Al(CH3CH(CH2)CH3)Cl2* → Al(CH3CH(CH2)CH3)Cl* + Cl* on the Al-terminated NiAl(100) surface / RPBE//rev-vdW-DF2 (remark: this method puts whole depositions too far uphill) / reaction energy (each species adsorbed separately): -0.04 eV